CuV6O15 in P1 by r2SCAN+U -> electron mass (along a) 1.8 m_e
Ag2Al in Cm by r2SCAN meta-GGA -> elastic constant (C46) -2.9 GPa
Ir3NiSi2 in Pmc2_1 by r2SCAN meta-GGA -> sizes of spin moments (with spin-orbit coupling, Ni) 0.16 μB
AgCr4FeSe8 in F-43m by r2SCAN + SOC -> spin magnetisation 0.27 T